Simulation summary

Crystal	Space group	System	Theory	Remark	Result
Ag2InGaO4	P312	-	WC	-	energy of formation -1.16 eV/atom
LuCo	Pm-3m	-	DFT (r2SCAN)	-	net moment 0.21 μB/atom
Ru₂NiSn₃	Cmmm	-	BEEF-vdW	-	energy of formation -0.10 eV/atom
La₂Cd₂Ge	Cmcm	-	DFT (r2SCAN)	-	volume 28.4 Å³/atom
V₄WRu	P4/mmm	-	MACE-MPA-0 (machine-learned potential)	-	shear modulus (Hill average) 97.43 GPa; Young's modulus (Hill average) 260.5 GPa; elastic constant C11 417.9 GPa; elastic constant C12 181.8 GPa; elastic constant C13 191.0 GPa; elastic constant C33 434.0 GPa
Mn₃FePb₂F₁₂	C2	-	LDA+U	-	largest spin moment on one atom 4.645 μB
Ni₇PtSn₈	P-3m1	-0.75% strain applied along the [1-100] axis	DFT (PBEsol)	-	density of states within about 0.4 eV of the Fermi level 0.457 states/eV per atom; energy relative to the unstrained cell 0.322 meV/atom; uniaxial stress, positive in tension -0.826 GPa
Ti₄CoCu₃	I4mm	-1.6% isotropic strain within the (001) plane	SevenNet-l3i5 (machine-learned potential)	-	energy relative to the unstrained cell 3.293 meV/atom; mean in-plane stress, positive in tension -2.264 GPa
SnGeSe₂	P4/mmm	-	DFT (LDA)	-	bulk modulus 63 GPa
Li₇TaO₆	R3	-	HSE06+BSE	-	binding energy of the lowest direct exciton 1.908 eV; energy of the lowest bright exciton 4.758 eV; refractive index at 589 nm with excitons 1.952
ZrIrGa₅	P4/mmm	-	DFT (PBEsol)	-	volume 16.9 Å³/atom
Ba₂Pt₃CuSn₄	P-4m2	+1.5% strain applied along the [001] axis	hybrid DFT (HSE06)	-	volume 24.1 Å³/atom
Hf2SnS2Se4	P3m1	-	rev-vdW-DF2	doubtful: the gap is so narrow that the bands may be inverted	mean electron mass 0.43 m_e
CuAl₂AsSe₂	I-4m2	-	M06-2X	-	calculated smallest direct gap 4.393 eV
MnCr₂SnSe₆	R3	at the lattice parameters of MnCr₂GeSe₆	hybrid DFT (HSE06)	-	net moment 1.10 μB/atom
K₂BaCd₂S₄	C2/m	-	hybrid DFT (HSE06)	-	density 3.427 g/cm³; mean distance to the nearest neighbour 2.755 Å; lattice constant a 17.03 Å; lattice constant b 4.289 Å; lattice constant c 8.626 Å; β of the conventional cell 119.0 °
C12Cl8N4O2	C2/m	-	r²SCAN+D4	-	hole mass (harmonic mean over directions) 2.014 m_e
Co₂PbF₁₀	C2	-	DFT (r2SCAN)	-	largest spin moment on one atom 3.150 μB
InB₂N₃	P6₃/m	-	r²SCAN+rVV10	-	mean electron mass 0.31 m_e
C₂H₆Mg	P2₁/c	-	HSE06+D3(BJ)	-	calculated smallest direct gap 4.916 eV; hole mass (harmonic mean over directions) 1.979 m_e
PbZn5S5Se	P3m1	on the lattice of HgZn5S5Se	DFT (PBEsol)	-	mean distance to the nearest neighbour 2.339 Å; mean distance from the Pb site to its 4 nearest neighbours 2.738 Å
Ca₂Au₂AsSb	P3m1	-	hybrid DFT (HSE06)	doubtful: it includes the strain energy of another functional's geometry	energy of formation -0.89 eV/atom
MgAl₃	I4/mmm	at the lattice parameters of VAl₃	DFT (r2SCAN)	-	mean distance to the nearest neighbour 2.646 Å; mean distance from the Mg site to its 12 nearest neighbours 2.737 Å
CrB-type ScSi	Cmcm	-	hybrid DFT (HSE06)	-	density of states within about 0.2 eV of the Fermi level 0.381 states/eV per atom; mean Fermi velocity 6.119 10⁵ m/s